Calculated properties

GGA-PBEsol gives the band of the twist of CH2 bonded to C and N (mixed with the rock of CH3 bonded to C; wag of CH2 bonded to C and N; 6 modes per cell) at the reacting site after the step O-H* + Hf(NEt2)4 → O-Hf(NEt2)3* + HNEt2 on SiO2(101) (α-cristobalite, 4.9 single silanols/nm²) (cell covering 1.6 square nanometres) (remark: not checked against measurements; the product may have lower forms) an infrared intensity I⊥ (per cell, field perpendicular to the surface plane) of 5.6 km/mol.